Simulation summary

BLYP run on tetragonal MgCaTe₂ (P4/mmm, no. 123) finished: lowest zone-centre optic mode frequency (negative when imaginary) = 50.77 cm^-1
HSE03 run on rhombohedral Sc₂Co₃Ga (R-3m, no. 166), at a pressure of 10 GPa finished: lowest zone-centre optic mode frequency (negative when imaginary) = 112.2 cm^-1